First-principles data

| Compound | System | Method | Remark | Result |
|---|---|---|---|---|
| H$_{2}$O/α-cristobalite SiO$_{2}$(101) with 4.9 F nm⁻² | coverage 0.61 × 10¹⁴ cm⁻², molecular state | rev-vdW-DF2//r2SCAN+rVV10 | not checked against measurements | adsorption energy, defined as E(adsorbate/surface) − E(surface) − E(free adsorbate) -0.26 eV |
| amorphous InGaZnO4 | O atom (bonded to 3 In and 1 Ga; 2.77 Å from the defect) at an O vacancy holding one H (charge +1; as H on metal; the missing O was bonded to 2 Ga and 1 Zn; nearest metals Ga at 1.9 Å, Zn at 2.4 Å, Ga at 2.9 Å, Ga at 3.0 Å and In at 3.5 Å) | r2SCAN meta-GGA | not checked against measurements; a learned potential made the glass; without the cell's charged background, about 0.2 eV higher per unit of positive charge; with the core hole its sign may differ | initial-state ΔBE(O 1s) vs. the O mean in the defect-free film -0.29 eV; initial-state chemical shift of the O 1s XPS binding energy from the same atom's defect-free value -0.14 eV |
| p(2×2) asymmetric-dimer reconstruction of clean Si(100) | reacted SiBr4 (split into Br3Si (on Si) and Br (on Si)), coverage = 0.85/nm2 | r2SCAN on r2SCAN+rVV10 geometries | other products may be lower | ΔE$_{vac}$ relative to the adsorbate-free surface 0.13 eV |
| acetic acid adsorbed on aminated monoclinic HfO2(001), with 3.8 bridging NH2 and 3.8 bridging OH per nm² | coverage 0.95 per nm², reacted: split into C2H3O2 (on Hf) and H (on N), 1 O-H bond opened | rev-vdW-DF2//r2SCAN+rVV10 | not checked against measurements; the surface is metastable, as it has a lower form; other products may be lower | reaction energy for chemisorption from the gas, with reaction at the surface (negative = exothermic) -1.62 eV |
| cod adsorbed on Ru(0001) | cod: 1,5-cyclooctadiene | r2SCAN+rVV10//rev-vdW-DF2 | the same calculation in rev-vdW-DF2 missed its lab check | energy of adsorption (negative = exothermic) -2.85 eV; E$_{f}$ (vs. CH$_{4}$(g), H$_{2}$(g)) 6.36 eV |